Q: What does r2SCAN+rVV10 give for Hf₀.₅Zr₀.₅O₂ in the orthorhombic Pbcn structure with 12.5% Al and 12.5% Nb substitution on the cation sublattice (stress-free, one quasi-random Hf12Zr12Al4Nb4O64 cell)?
A: The Bader charge of Al (average) is 2.60 e, the Bader charge of Hf (average) is 2.73 e, the Bader charge of Zr (average) is 2.70 e, the Bader charge of Nb (average) is 2.89 e and the Bader charge of O (average) is -1.36 e.